Computed values

Within HSE06 on r2SCAN+rVV10 geometries, the polar Pca2₁ phase of Hf0.5Zr0.5O2 with 6.25 cat.% Ga and 6.25 cat.% P (stress-free, one quasi-random Hf14Zr14Ga2P2O64 cell) (remark: not checked against measurements) is found to have a calculated bandgap (counting any defect levels) of 5.5 eV.
wz-ZnO with Ga and compensating vacancies on 8.33% and 4.17% of the cation lattice sites, respectively (stress-free, one quasi-random Zn42Ga4O48 cell, lowest unconstrained path found for polarization reversal in 48 formula units) was studied in HSE06 on r2SCAN+rVV10 geometries, where its calculated bandgap (at the transition state) equals 2.4 eV.
a rutile (101) TiO2/ZrO2 SL (3 and 1 cation planes in turn, stress-free, space group P21/c) was studied in HSE06 on r2SCAN+rVV10 geometries (remark: not checked against measurements; the rutile cell can't hold a distortion that may lower it), where its calculated bandgap equals 3.6 eV.
Within HSE06 on r2SCAN+rVV10 geometries, w-ZnS:Mg with Mg at 25% of cation sites (stress-free, one quasi-random Zn36Mg12S48 cell) (remark: this method missed its lab check) is found to have a calculated bandgap (counting any defect levels) of 3.7 eV.
Sr/Ta co-doped orthorhombic Pbcn HfO2 with 3.12% Sr and 6.25% Ta on the cation sites (stress-free, one quasi-random Hf29Ta2SrO64 cell) was studied in r2SCAN+rVV10 (remark: not checked against measurements), where its calculated bandgap (counting any defect levels) equals 4.7 eV.
Within HSE06 on r2SCAN+rVV10 geometries, (Ga, V)-codoped t-ZrO2 (P42/nmc) with dopants on 3.12% and 3.12% of cation sites, respectively (stress-free, one quasi-random Zr30GaVO64 cell) (remark: not checked against measurements) is found to have a calculated bandgap (counting any defect levels) of 4.0 eV.
a bilayer of GaSe-type Ga2SSe (Se-Ga-Ga-S from the bottom) on HfS2 in AbC AbbA stacking (sites lettered from the bottom, anions in capitals, strained to a common lattice) was studied in rev-vdW-DF2 with spin-orbit coupling (remark: not checked against measurements), where its calculated bandgap equals 0.7 eV.
Within HSE06 on r2SCAN+rVV10 geometries, polar orthorhombic HfO2 with Ce substituting for 12.5% of the cations (clamped to the polar phase's (111) plane at -2% biaxial strain, in its own lowest orientation, one quasi-random Hf28Ce4O64 cell) (remark: not checked against measurements) is found to have a calculated bandgap (counting any defect levels) of 4.0 eV.
antipolar Pbca-HfO2 with 3.12% of the host cations replaced by strontium and 6.25% by niobium (stress-free, one quasi-random Hf29Nb2SrO64 cell) was studied in PBEsol (remark: not checked against measurements), where its calculated bandgap (counting any defect levels) equals 3.1 eV.
(Pb, Ta) co-doped anatase TiO2 (1 Pb_Ti + 2 Ta_Ti in 16 f.u.) (lowest arrangement found, stress-free, space group P1) was studied in DD-PBE0 on r2SCAN+rVV10 geometries (remark: not checked against measurements), where its calculated bandgap equals 2.3 eV.
polar orthorhombic (Pca21) HfO2 with Sr on 6.25% of the cation sites and Ta on 12.5% of the cation sites (stress-free, one quasi-random Hf26Ta4Sr2O64 cell) was studied in HSE06 on r2SCAN+rVV10 geometries (remark: not checked against measurements), where its calculated bandgap (counting any defect levels) equals 5.2 eV.
a SrTiO3–SrHfO3 perovskite superlattice with (110) orientation (2 and 2 cation planes in turn, stress-free, space group Pc) was studied in PBEsol (remark: not checked against measurements), where its calculated bandgap equals 2.7 eV.
layered hexagonal (held flat) GaN with Li on 4.17% of the cation sites and Hf on 8.33% of the cation sites (stress-free, one quasi-random Ga42Hf4Li2N48 cell) was studied in HSE06 on r2SCAN+rVV10 geometries (remark: this method missed its lab check), where its calculated bandgap (counting any defect levels) equals 2.5 eV.
Within HSE06 on r2SCAN+rVV10 geometries, sphalerite-structure ZnO:(Li,Y) with 8.33 at.% Li and 8.33 at.% Y relative to all cations (stress-free, one quasi-random Zn40Li4Y4O48 cell) (remark: this method missed its lab check) is found to have a calculated bandgap (counting any defect levels) of 2.7 eV.
Within r2SCAN+rVV10, monoclinic (P21/c) ZrO2 with uncompensated vacancies on 3.12% of the O sites (clamped to the polar phase's (111) plane at 0% biaxial strain, in its own lowest orientation, Zr32O62 cell) (remark: not checked against measurements; the monoclinic phase is strongly distorted) is found to have a calculated bandgap (counting any defect levels) of 1.2 eV.
Within HSE06 on r2SCAN+rVV10 geometries, AlN (wurtzite), Mg content 16.7% and Si content 16.7% of cation sites ((0001) film at 0% biaxial strain, one quasi-random Al32Mg8Si8N48 cell, lowest unconstrained path found for polarization reversal in 48 formula units) is found to have a calculated bandgap (at the transition state) of 4.1 eV.
In-substituted polar orthorhombic ZrO2 with In on 6.25% of cation sites and 1.56% of the O sites vacant to compensate it ((001) film at +2% biaxial strain, one quasi-random Zr30In2O63 cell, uniform polarization reversal with oxygen crossing the cation planes, through Pbcm) was studied in HSE06 on r2SCAN+rVV10 geometries, where its calculated bandgap (at the transition state) equals 4.6 eV.
Within HSE06 on r2SCAN+rVV10 geometries, Y-substituted polar orthorhombic HfO2 with Y on 6.25% of cation sites and 1.56% of the O sites vacant to compensate it ((111) film at -1% biaxial strain, one quasi-random Hf30Y2O63 cell, uniform polarization reversal with oxygen crossing the cation planes, through Pbcm) is found to have a calculated bandgap (at the transition state) of 4.8 eV.
Within rev-vdW-DF2 with spin-orbit coupling, a bilayer van der Waals heterostructure of MgBr2 on HfSe2 in the antiparallel AbC BaC configuration (sites lettered from the bottom, anions in capitals, strained to a common lattice) (remark: not checked against measurements) is found to have a calculated bandgap of 0.4 eV.
Within r2SCAN+rVV10, Ga-doped tetragonal (P42/nmc) Hf0.25Zr0.75O2 with Ga on 6.25% of cation sites and compensating vacancies on 1.56% of O sites (stress-free, one quasi-random Zr23Hf7Ga2O63 cell) (remark: not checked against measurements) is found to have a calculated bandgap (counting any defect levels) of 4.4 eV.
a bilayer of GaSe-type GaInSe2 (Se-Ga-In-Se from the bottom) on SnSe2 in AbC BaaB stacking (sites lettered from the bottom, anions in capitals, strained to a common lattice) was studied in rev-vdW-DF2 with spin-orbit coupling (remark: not checked against measurements), where its calculated bandgap equals 0.3 eV.
Within HSE06 on r2SCAN+rVV10 geometries, HfO2:Sr,Mo (3.12 and 3.12 cat%, respectively) in the monoclinic P21/c phase (stress-free, one quasi-random Hf30SrMoO64 cell) (remark: not checked against measurements) is found to have a calculated bandgap (counting any defect levels) of 2.9 eV.
AlN (wurtzite), Zn content 8.33% and Hf content 8.33% of cation sites ((0001) film at +3% biaxial strain, one quasi-random Al40Zn4Hf4N48 cell, lowest unconstrained path found for polarization reversal in 48 formula units) was studied in HSE06 on r2SCAN+rVV10 geometries, where its calculated bandgap (at the transition state) equals 3.6 eV.
Within HSE06 on r2SCAN+rVV10 geometries, wurtzite GaN with Mg on 18.8% of the cation sites and compensating vacancies on 6.25% of the N sites (stress-free, one quasi-random Ga39Mg9N45 cell, uniform polarization reversal through the layered hexagonal structure) (remark: a structure wasn't relaxed in its final electronic state; a structure has almost no gap, so the k-mesh may be too coarse) is found to have a calculated bandgap (at the transition state) of 0.2 eV.
Within r2SCAN, monoclinic ZrO2, space group P21/c, doped with gadolinium (12.5% of cation sites) and containing 3.12% compensating oxygen vacancies (clamped to the polar phase's (001) plane at +2% biaxial strain, in its own lowest orientation, one quasi-random Zr28Gd4O62 cell) (remark: not checked against measurements; 4f levels left out) is found to have a calculated bandgap (counting any defect levels) of 4.0 eV.
a bilayer of SnSSe (Se-Sn-S from the bottom) on SnSSe (S-Sn-Se from the bottom) in AbC BcA stacking (sites lettered from the bottom, anions in capitals) was studied in LDA (remark: not checked against measurements), where its calculated bandgap equals 0.5 eV.
orthorhombic antipolar ZrO2 (space group No. 61, Pbca) containing gallium on 12.5% of its cation sites and charge-balancing oxygen vacancies on 3.12% of its O sites (clamped to the polar phase's (111) plane at +2% biaxial strain, in its own lowest orientation, one quasi-random Zr28Ga4O62 cell) was studied in HSE06 on r2SCAN+rVV10 geometries (remark: not checked against measurements), where its calculated bandgap (counting any defect levels) equals 5.3 eV.
Within HSE06 on r2SCAN+rVV10 geometries, orthorhombic antipolar HfO2 (space group No. 61, Pbca) containing barium on 6.25% of its cation sites and charge-balancing oxygen vacancies on 3.12% of its O sites (clamped to the polar phase's (001) plane at +2% biaxial strain, in its own lowest orientation, one quasi-random Hf30Ba2O62 cell) (remark: not checked against measurements) is found to have a calculated bandgap (counting any defect levels) of 5.8 eV.
Within HSE06 on r2SCAN+rVV10 geometries, N:Hf0.5Zr0.5O2 (antipolar Pbca, N on 3.12% of anion sites, compensating V_O on 1.56% of O sites) (clamped to the polar phase's (001) plane at -2% biaxial strain, in its own lowest orientation, one quasi-random Hf16Zr16O61N2 cell) (remark: not checked against measurements) is found to have a calculated bandgap (counting any defect levels) of 4.7 eV.
Within HSE06 on r2SCAN+rVV10 geometries, the polar Pca2₁ phase of HfO2 with 3.12 cat.% Si and 3.12 cat.% Ce (stress-free, one quasi-random Hf30SiCeO64 cell, uniform polarization reversal with the polar and spacer layers swapping roles) (remark: another path to the same state is lower) is found to have a calculated bandgap (at the transition state) of 4.3 eV.
AbC/BcA-stacked HfSSe over SnS2 (Se, Hf and S planes from the bottom up) (sites lettered from the bottom, anions in capitals, strained to a common lattice) was studied in HSE06 on r2SCAN+rVV10 geometries (remark: not checked against measurements), where its calculated bandgap equals 1.3 eV.
ZnO (wurtzite), Li content 4.17% and Y content 4.17% of cation sites (stress-free, one quasi-random Zn44Li2Y2O48 cell) was studied in HSE06 on r2SCAN+rVV10 geometries (remark: this method missed its lab check), where its calculated bandgap (counting any defect levels) equals 2.7 eV.